Computed values

We ran r²SCAN on ZrIr6Al (space group P4/mmm) (-2% uniaxial strain along [001]) and found that its cell volume per atom is 14.7 Å3/atom.
We ran mBEEF on PdCo2SiO4 (space group Fmm2) and found that its maximum local spin moment is 2.522 μ_B.
When Pb2Sn4STe5 (space group P3m1) is calculated with r²SCAN, the cell volume per atom is 31.7 Å3/atom.
When Ni5Pd4CoFe (space group Cm) is calculated with GGA-PBEsol, the density of states N(E) averaged over approximately E_F ± 0.4 eV is 1.129 states/eV per atom, the spin polarization near the Fermi level is -56.91 % and the maximum local spin moment is 2.928 μ_B.
When SnPt7Ni (space group Imm2) is calculated with GGA-PBEsol, the density of states N(E) averaged over approximately E_F ± 0.2 eV is 1.094 states/eV per atom, the spin polarization near the Fermi level is -7.76 % and the maximum local spin moment is 0.258 μ_B.
When PtPd5C2 (space group C2) is calculated with GGA-PBEsol, the density of states N(E) averaged over approximately E_F ± 0.2 eV is 0.465 states/eV per atom.
We ran GGA-PBEsol on MoCu8 (space group I4/mmm) and found that its enthalpy of formation is 0.17 eV atom⁻¹.
When stibnite Sb2S3 (space group Pnma) (+0.75% biaxial strain in the (100) plane) is calculated with Hartree-Fock, the computed energy gap is 6.82 eV. As measured, unstrained Sb2S3 (Pnma) has a band gap of 1.7 eV (0 K).
We ran r2SCANh on BaCaMnO4 (space group I4mm) (+0.5% uniaxial strain along [001]) and found that its computed energy gap is 1.83 eV.
When InZn6SrBa (space group P-3m1) (P-3m1-ordered, unlike-pair fraction 0%) is calculated with r2SCAN+SOC (remark: doubtful: it includes the strain energy of another functional's geometry), the enthalpy of formation is -0.22 eV atom⁻¹.
When Sr3NiAs2O9 (space group P-3m1) (on the lattice of Sr3NiSb2O9) is calculated with r2SCAN-L, the net magnetization is 0.14 μB/atom.
When VZr3HfO10 (space group R3m) is calculated with SevenNet-0 (machine-learned potential) (remark: without LO-TO splitting), the highest optical phonon frequency at Γ is 591 cm-1.